{"compound": "BiKO₂", "space_group": "R3̄m, No. 166", "method": "PBE", "minimum optical phonon frequency ω_min at the Γ point (imaginary modes negative) [cm^-1]": -67.68}
{"compound": "Cd₂AsBr", "space_group": "P3m1, No. 156", "method": "PBEsol+D3(BJ)", "minimum optical phonon frequency ω_min at the Γ point (imaginary modes negative) [cm^-1]": 28.80}